First-principles data

Zr3PbC2 [P63/mmc], no spin
functional: r2SCAN
energy of formation: -0.88 eV per atom

VOs2Ge [Fm-3m]
functional: r2SCAN
energy of formation: -0.13 eV per atom

AlB2-type yttrium diboride
functional: r2SCAN
energy of formation: -0.63 eV per atom

NiZn2O3 [P-3m1]
functional: HSEsol
energy of formation: -1.48 eV per atom

MoLuO3 [P21/c]
functional: r2SCAN
energy of formation: -2.91 eV per atom

Fe3Ni3LiO8 [R-3m]
functional: r2SCAN
energy of formation: -1.41 eV per atom

WAlBaNaO6 [P1]
functional: r2SCAN
energy of formation: -2.79 eV per atom

CoThYC2 [I4mm]
functional: r2SCAN
energy of formation: -0.34 eV per atom